Formula	Symmetry	Case	Functional	Result
In5Al2P4As3	R3m, #160	(0001) plane strained biaxially by +2.4%	r²SCAN	elastic strain energy 12.67 meV atom⁻¹; mean in-plane normal stress in the tension-positive convention 3.228 GPa
Ca3WO6	C2/m	+3% uniaxial strain along [100], other dimensions held	GGA-PBEsol	elastic strain energy 7.715 meV atom⁻¹; σ (uniaxial, tension positive) 6.160 GPa
Si2GeSn	Fmm2	+1.5% uniaxial strain along [001]	GGA-PBEsol	elastic strain energy 1.448 meV atom⁻¹; σ (uniaxial, tension positive) 1.294 GPa
wurtzite BAs	P63mc	+1% biaxial strain in the (10-10) plane, other dimensions held	GFN1-xTB (tight binding)	elastic strain energy 3.270 meV atom⁻¹; mean in-plane normal stress in the tension-positive convention 3.922 GPa
ZnGeO3	Amm2	+3% uniaxial strain along [010]	DFT-LDA	elastic strain energy 8.138 meV atom⁻¹; σ (uniaxial, tension positive) 6.451 GPa
PdTeO3	P21/m	-1% biaxial strain in the (001) plane	rVV10	elastic strain energy 0.451 meV atom⁻¹; mean in-plane normal stress in the tension-positive convention -0.469 GPa
Cd4HgTe5	R3m, #160	under +4.5% shear between [11-20] and [0001]	r²SCAN	elastic strain energy 2.711 meV atom⁻¹; shear stress component 0.547 GPa
B4 MgSe	-	(11-20) plane strained biaxially by +0.75%	r²SCAN	elastic strain energy 0.676 meV atom⁻¹; mean in-plane normal stress in the tension-positive convention 0.554 GPa